amorphous In-Zn oxide (In:Zn = 1:2), In atom (bonded to 4 O; 3.23 Å from the defect) at interstitial H (charge +1; as a hydroxyl; nearest metals Zn at 2.4 Å, Zn at 2.6 Å, Zn at 2.6 Å, In at 2.7 Å and In at 2.8 Å) / HSE06 on r2SCAN geometries (remark: such values missed their lab check, which had only other elements; a learned potential made the glass) / indium-115 quadrupolar coupling C_Q: 199 MHz
amorphous In2O3, In atom (bonded to 6 O at 2.10 to 2.27 Å), defect-free, quenched sample 2 / HSE06 on r2SCAN geometries (remark: such values missed their lab check, which had only other elements; a learned potential made the glass; the sign means little, as η is near 1) / indium-115 quadrupolar coupling C_Q: -134 MHz